Computed values

Ti3Se4 [C2/m], [001]–[010] shear strain: +1.5%; PBEsol; net spin moment: 0.00 μB per atom
Hf3NbFe8 [P3m1], under uniaxial strain of +1.6% in the [0001] direction, other dimensions fixed; PBE; net spin moment: 1.01 μB per atom
Mn2Fe2Co10NiPd [I4/mmm]; PBE; net spin moment: 1.44 μB per atom
TaVSe5 [I4mm], at 4.5 GPa; LDA; net spin moment: 0.00 μB per atom
Ba2YMn4O8 [Cmmm]; r2SCAN; net spin moment: 1.19 μB per atom
MnFePt6 [Fm-3m], same cell size and shape as MnFeNi6; PBE (remark: doubtful); net spin moment: 0.93 μB per atom
Ti2Cl3Br3, freestanding sheet; PBEsol+U; net spin moment: 0.25 μB per atom
Mg5Mn12Ga12 [I-43m]; PBE; net spin moment: 1.28 μB per atom